CdZnTe2 [P-4m2] by r2SCAN+rVV10 => modulus of elasticity in shear 18 GPa, E-modulus 48 GPa
Cs4CaP [P4/nmm] by DFT (r2SCAN) (remark: the magnetic order is undecided) => maximum local moment m_max 0.06 μ_B, magnetization 0.01 T, abs(P(E_F)) 22 %